{"compound": "CH3 adsorbed on the Mo(110) surface precovered with 2.9 × 10^14 (CH3)3CN/cm²", "system": "periodic surface cell of 1.75 square nanometres", "method": "rev-vdW-DF2", "shortest bond from adsorbate C to surface Mo [Å]": 2.27, "longest C-H bond length within the adsorbate [Å]": 1.13}